First-principles data

When TiCu2Ga5 in I4/mmm (+0.5% biaxial strain in the (001) plane) is calculated with DFT-r2SCAN, the strain normal to the (001) plane is -0.578 %.